DFT results

Within PBE, CuSnF6 in R-3 (+1% uniaxial strain along [0001]) is found to have a magnetic moment of 0.1 μB/atom.